Calculated properties

With B3LYP-D4/C-PCM with no outer waters, we obtain for [As(H$_{2}$PO$_{4}$)$_{2}$(OH)$_{4}$]⁻(aq) (octahedral, singlet, ligand bound by 2 phosphoryl O, protonated at phosphoryl O ×4; ligand, in any protonation state: phosphate) a largest harmonic wavenumber of 3771 cm⁻¹.
With LAK on r2SCAN geometries, we obtain for an O atom (neighbours Ga at 1.84 Å (which has 3 O), In at 2.15 Å (6 O), In at 2.16 Å (5 O); 2.44 Å from the defect) at an O vacancy holding one H (charge -1; as H on metal; the missing O was bonded to 2 In and 1 Ga; nearest metals Ga at 1.5 Å, In at 1.8 Å, In at 2.3 Å, Ga at 3.0 Å and Ga at 3.3 Å) in a-In-Ga-O (cation ratio In:Ga = 1:1) (remark: such values missed their lab check; a learned potential made the glass; it may ionize in a larger cell; metals trap two of the electrons, and in HSE06 such forms are almost never as stable as charge +1; the sign means little, as η is near 1) a C_Q (e²qQ/h) of ¹⁷O of 4.10 MHz and an asymmetry η$_{Q}$ of the quadrupole coupling tensor of 0.92.
With HSE06 on r2SCAN geometries, we obtain for N on an interstitial site at the 90° Lomer dislocation in cubic carbon [Fd$\bar{3}$m] (Burgers vector 1/2⟨110⟩, line along ⟨110⟩, glide plane (001), core structure: 5/7 ring, one defect per 10.1 Å of line) (remark: not checked against measurements; the crystal between the cell's cores is strongly sheared) an equilibrium charge state q at the dislocation core for E$_{F}$ = E$_{VBM}$ + E$_{g}$/2 of -1 e, a most stable charge state in the bulk with the Fermi level at mid-gap of 0.00 e, a Fermi level above the bulk VBM at which the defect at the core changes between charge states +1 and 0 of 0.23 eV, a Fermi level above the bulk VBM at which the defect at the core changes between charge states 0 and -1 of 2.15 eV, a (+1/0) transition level above the bulk valence band maximum for the defect in bulk material of 0.69 eV and a (0/-1) transition level above the bulk valence band maximum for the defect in bulk material of 4.01 eV.
Calculations on an isolated slab with 8 metal-atom layers built from bulk antipolar Pbca Hf$_{0.5}$Zr$_{0.5}$O$_{2}$ in the (210) orientation (indices defined for lattice constants 10.0, 5.2, 5.1 Å, hafnium and zirconium occupying alternate planes, double-sided adsorption with 3 H$_{2}$O per side in a 73 Å² cell) with r2SCAN+rVV10 (remark: not checked against measurements) yield an excess energy over the bulk monoclinic (P21/c) polymorph and free H$_{2}$O molecules at 0 K of 209.9 meV per cation and an energy of the parent bulk crystal relative to the bulk monoclinic (P21/c) phase of 22.0 meV per cation.
With r2SCAN on HSE06 geometries, we obtain for Tc on Ge's site in rutile GeO2 [P42/mnm] (charge -1, spin 1, about D2h symmetry, nucleus: O with 3 Ge at 1.85 to 1.93 Å, 3.47 Å from the atom with the most spin, mean of 4 alike) (remark: in a test radical the isotropic part was over 25% off the all-electron value) a Fermi contact hyperfine coupling a$_{iso}$ of ¹⁷O of -1.13 MHz and a ¹⁷O anisotropic HFCC A$_{aniso}$ (A∥ = A$_{iso}$ + 2A_aniso) of -0.27 MHz.
Calculations on a P substitutional on Al in cubic ordered AlSb$_{0.125}$As$_{0.875}$ [F$\bar{4}$3m] (ordered alloy, 16e site, first shell of 3 As and 1 Sb atoms, mean neighbour distance 2.49 Å) with r2SCAN yield a distance between P and its nearest neighbor As in the 0 charge state of 2.46 Å and a P off-site displacement, q = 0 of 0.09 Å.
Calculations on HfO$_{2}$ (polar orthorhombic, No. 29) doped with Mg and Mo on 6.25% and 6.25% of the cation sites respectively (zero pressure, single Hf$_{28}$Mg$_{2}$Mo$_{2}$O$_{64}$ SQS realization, uniform (no nucleation or domain walls) switching through the tetragonal phase) with r2SCAN (remark: the same calculation in r2SCAN+rVV10 missed its lab check; the tetragonal structure is distorted; real films switch at far lower fields) yield an intrinsic coercive field from the maximum slope of the switching path, forward of 11.5 MV/cm and an ideal coercive field from the steepest point of the switching energy profile, backward of 11.9 MV/cm.
Calculations on gaseous AlHBr2 (name: dibromohydridoaluminium) with binary-encounter-Bethe (BEB) theory on Hartree-Fock orbitals with an ωB97M-V threshold (remark: this method missed its lab check) yield a maximum total electron-impact ionization cross section of 11.0 Å².